rev-vdW-DF2 predicts that the reaction step from RuCl₂(CO)₃* and AlH₂* to RuCl(CO)₃* and AlH₂Cl* on the Ru(0001) facet (remark: this method missed its lab check; the barrier may be too low, as DFT didn't follow the whole path) has an energy barrier measured from the isolated adsorbed reactants of 0.25 eV.
RPBE//rev-vdW-DF2 predicts that the surface step MoO$_{2}$Br$_{2}$* + H* → MoO$_{2}$Br* + HBr* on an Mo(110) slab carrying 10.7 preadsorbed H atoms per nm² (surface cell area 1.12 nm²) (remark: it may split as it lands; only an estimate, as no saddle converged) has an energy barrier measured from the isolated adsorbed reactants of 2.44 eV.